Computed values

OFR2 predicts that AuCd-type NbPt has a calculated band gap of 0.0 eV. In the lab, NbPt (phase not stated) shows a band gap of 0 eV (a metal, no gap).
DFT (PBEsol) gives YCdSi [P-62m] a density of states within about 0.2 eV of the Fermi level of 0.780 states/eV per atom.